Computed values

| Crystal | System | Functional | Remark | ¹⁴N nuclear quadrupole coupling constant [MHz] | Voronoi atomic spin population ρ [electrons] |
|---|---|---|---|---|---|
| wurtzite AlN | aluminum-site beryllium paired with aluminum-site germanium, charge -1, spin 1/2, about Cs symmetry, nucleus: N with 1 Be at 1.79 Å, 2 Al at 1.89 Å and 1 Ge at 1.95 Å, 1.95 Å from the atom with the most spin | r2SCAN on HSE06 geometries | this charge is never the stable one | 1.70 | 0.139 |